First-principles data

| compound | symmetry | case | functional | remark | result |
|---|---|---|---|---|---|
| Cl-capped Ge(111) (Cl:Ge = 1:1 in the top layer) carrying 21.7 adsorbed O per nm² | - | 1.25 nm^2 surface supercell | r2SCAN+rVV10 | a rebuilt layer, which a real surface needn't reach; this method missed its lab check on level shifts | highest occupied level of the slab's upper half (relative to vacuum) -6.38 eV; lowest unoccupied level of the slab's upper half (relative to vacuum) -4.43 eV |
| anatase TiO2 | I41/amd | Ni on Ti's site, charge +1, spin 1/2, about Cs symmetry, nucleus: Ni with 6 O at 1.84 to 1.88 Å, part of the defect, 1.84 Å from the atom with the most spin | r2SCAN on HSE06 geometries | a lower, rearranged state exists | net spin on the atom (in its Voronoi cell) 0.019 electrons |
| polar orthorhombic (Pca21) ZrO2 with Eu on 6.25% of the cation sites and compensating vacancies on 1.56% of the O sites | - | stress-free, one quasi-random Zr30Eu2O63 cell, uniform polarization reversal with oxygen crossing the cation planes, through Pbcm | r2SCAN | the same calculation in r2SCAN+rVV10 missed its lab check; real films switch at far lower fields | intrinsic coercive field from the path's steepest slope (forward) 16.1 MV/cm; intrinsic coercive field from the path's steepest slope (backward) 14.5 MV/cm |
| amorphous InGaZnO4 (cooled at 3 K/ps) | - | O atom (neighbours Ga at 1.83 Å (which has 4 O), Ga at 1.84 Å (4 O), In at 2.33 Å (4 O); 3.62 Å from the defect) at an O vacancy (charge 0; the missing O was bonded to 1 In, 1 Ga and 1 Zn; nearest metals Zn at 1.5 Å, In at 1.6 Å, Ga at 2.6 Å, Ga at 3.3 Å and In at 3.7 Å) | HSE06 ΔSCF on r2SCAN geometries | not checked against measurements; a learned potential made the glass | core-level O 1s binding-energy shift (relative to its element's mean in the defect-free film) 0.16 eV |
| cyclo[CH(SiI)CHCHCHCH](ads) → Cp(ads) + SiI(ads) on C54-TiSi2(131) with Si/Ti termination (a < b < c setting) | - | - | RPBE//rev-vdW-DF2 | not checked against measurements | reaction energy (each species adsorbed separately) -1.61 eV |
| clean W(110) surface | - | band of the bend of CH bonded to two C and two W (mixed with the bend of CH bonded to two C and W; C-C stretch of CH bonded to two C and W; the 2nd highest in wavenumber of 5 such; one mode per cell) at the reacting site after the step RuCp2 → Ru(C5H5)* + C5H5*, supercell cross-section 1.1 nm² | PBEsol | not checked against measurements; the product may have lower forms | infrared intensity (per cell, field normal to the surface) 0.3 km/mol |
| TiN | Fm-3m, #225 | Os diffusion by exchange with a vacancy, on the N sublattice, in a pair with one N vacancy | PBEsol on r2SCAN geometries | not checked against measurements | solute-vacancy binding energy (positive if they attract) 0.13 eV |
| an extra Sn atom in hydrogenated amorphous silicon, with 10% H | - | charge 0, mean over cells | r2SCAN+rVV10 on r2SCAN geometries | not checked against measurements; a learned potential made the glass; a saddle is unconfirmed; a lower path may be missing; the glass settles at the lowest site, which raises the barrier | barrier to migrate 10 Å from its lowest site 2.74 eV |